First-principles data

crystal	space group	case	observed	method	result
NiAu2	-	(001) film, about 13 Å thick, with Pd for the outermost Au	-	PBEsol	average DOS within approximately ±0.2 eV of the Fermi level 1.051 states/eV per atom; spin polarization near E<sub>F</sub> -59.28 %; largest local spin magnetic moment μ<sub>spin</sub> 0.639 μ_B
V<sub>3</sub>Cr<sub>3</sub>W<sub>2</sub>	C2	-	-	r2SCAN	average DOS within approximately ±0.4 eV of the Fermi level 0.713 states/eV per atom; E<sub>mix</sub> (ref. V<sub>3</sub>W and Cr<sub>3</sub>W, both Immm) -62.59 meV per atom
La<sub>5</sub>Pb<sub>3</sub>Se	P6<sub>3</sub>/mcm	C<sub>i</sub> (q = 0), 36-atom supercell, referenced to the pure elements	-	r2SCAN	defect formation enthalpy ΔH<sub>f</sub> 1.26 eV
LaPdGa	P-6m2	Pt substituting for Pd, 8.33% Pt	-	PBEsol	average DOS within approximately ±0.4 eV of the Fermi level 0.759 states/eV per atom
Ta5Co	C2/m	-	-	EAM (force field)	lowest optical phonon frequency at Γ (imaginary shown as negative) 57.30 cm⁻¹
ordered W<sub>0.25</sub>Mo<sub>0.75</sub>SeTe	Pmm2	-	-	DD-RSH-CAM	calculated widest gap in the density of states around E<sub>F</sub> 1.172 eV; calculated gap between the highest occupied and lowest unoccupied levels 1.172 eV
CsCuS	Cmcm	-	-	PET-OMat-S (machine-learned potential)	incompressibility 15 GPa
BaBi<sub>2</sub>O<sub>4</sub>	R-3m	ultrathin sheet, N = 2 layers	-	HSE06+D3	ionization potential 4.99 eV
Y6RhZn5	C2/m	Au substituting for Zn (next to 8 Y and 6 Zn), 1 in 15	-	r2SCAN	a-axis lattice constant 5.000 angstrom; b-axis lattice constant 14.99 angstrom; cell length c 7.076 angstrom; average distance from the impurity site to the 14 nearest atoms 3.304 angstrom; lattice volume change on a per-atom basis 0.099 %
PdF<sub>5</sub>	C2/c	-	-	rev-vdW-DF2	formation enthalpy -1.04 eV/atom
ordered CdSe<sub>0.625</sub>Te<sub>0.375</sub>	Pm	V<sub>Cd</sub> (q = 0) (site 4 of 8), 32 atoms per supercell	-	r2SCAN	calculated widest gap in the density of states around E<sub>F</sub> 0.951 eV; calculated gap between the highest occupied and lowest unoccupied levels 0.000 eV
silicon	P222<sub>1</sub>	As<sub>Si</sub> (site 7 of 7), 1 in every 36 substituted	undoped Si (diamond, Fd-3m): band gap 1.11 eV (298 K)	HSE06	calculated widest gap in the density of states around E<sub>F</sub> 1.403 eV; calculated gap between the highest occupied and lowest unoccupied levels 0.000 eV